First-principles data

trigonal intermetallic TiCuAl<sub>3</sub> (11-20) surface (#156), 6.2 Å film / PBEsol / density of states N(E) averaged over approximately E<sub>F</sub> ± 0.2 eV 0.782 states/eV per atom